silver-doped ZrO₂, antipolar orthorhombic phase (Pbca), 6.25% of cation sites doped, 4.69% of oxygen sites vacant as compensation (stress-free, one quasi-random Zr30Ag2O61 cell) was studied in r2SCAN+rVV10, where its average Bader charge per Ag atom equals 0.64 e, its average Bader charge per Zr atom equals 2.68 e and its average Bader charge per O atom equals -1.34 e.